full-Heusler Sr2AuBi (temperature: 600, bands: hse06, carriers: electrons, doping: 19) was studied in perturbation theory (r2SCAN), where its high-frequency dielectric constant ε∞ used in the AMSET calculation equals 21.8. Within hybrid DFT (HSE06), KNa5V2O2S6 (P21/m) is found to have a total magnetic moment per atom of 0.00 Bohr magnetons per atom. Within r2SCAN+U, WSiO4 (I4_1/amd) is found to have a mass density of 7.23 g/cm3. ZnAu2GeS4 (P-4) was studied in DFT (r2SCAN), where its bulk modulus B equals 9 GPa. HfZr (R-3m) (spin-orbit: if heavy) was studied in Eliashberg theory (on r2SCAN's linear response, with PBEsol's spin-orbit correction), where its Tc (iso. Eliashberg, r2SCAN, incl. any SOC correction) equals 10.4 K, its anisotropic Eliashberg Tc (r2SCAN, with any spin-orbit correction) equals 10.6 K, its electron-phonon coupling constant λ equals 1.18, its ω_log equals 11.3 meV, its Sommerfeld coefficient γ (r2SCAN, SOC-corrected where applicable) equals 14.92 mJ/(mol K²) and its clean-limit λL (r2SCAN, SOC-corrected where applicable) equals 51 nm. Within DFT (r2SCAN), Nb2BS (P63/mmc) is found to have a total magnetic moment per atom of 0.00 Bohr magnetons per atom. Within r2SCAN+rVV10, WAlB (Cmcm) is found to have a bulk modulus B of 248 GPa. Within DFT (PBEsol), FeNi6Cu (Fm-3m) is found to have an intrinsic (phonon-limited) resistivity along the easy transport direction at 300 K of 2.20 uOhm cm, a mean spin polarization of the phonon-limited electrical conductivity of 88 %, an absolute value of the average spin polarisation of the phonon-limited current of 88 % and a maximum current spin polarization in any direction (electron–phonon scattering only) of 88 %. Within DFT (r2SCAN), Nb10C7 (C2/m) is found to have a Drude plasma frequency calculated with r2SCAN of 2.33 eV, an electrical resistivity of a square nanowire 8 nm wide at 300 K (r2SCAN) of 86.6 uOhm cm, a r2SCAN electron-phonon resistivity at 77 K in the Ziman approximation of 8.65 uOhm cm, a Drude momentum relaxation time at T = 300 K calculated with r²SCAN of 12.6 fs, a r2SCAN phonon-limited TCR at 300 K of 0.409 % per K and a resistivity ratio of the least conductive to the most conductive direction at the r2SCAN level of 1.38. NaHg5 (P6/mmm) was studied in DFT (r2SCAN), where its atomic volume equals 25.1 Å³/atom. Mg2CdAs2 (P3m1) was studied in r2SCAN+rVV10, where its total magnetic moment per atom equals 0.00 Bohr magnetons per atom. Within DFT (r2SCAN), ErGa6 (P4/nbm) is found to have a mass density of 7.49 g/cm3, an energy relative to competing phases of -6 meV/atom and a N(EF) of 0.16 per eV per atom.